Calculated properties

Formula  Space group  Method  Result
cubic perovskite RbZnF3  -  GGA-PBEsol  lowest optical phonon at the zone centre (negative if imaginary) 116.4 cm⁻¹; mean lattice thermal conductivity at 300 K 2.857 W/(m K); mean lattice thermal conductivity at 300 K with a single isotope of each element 2.871 W/(m K)
CsVOCl4  C2  r²SCAN+D3(BJ)-ATM  mean electronic relative permittivity 3.073; long-wavelength refractive index (mean over directions) 1.753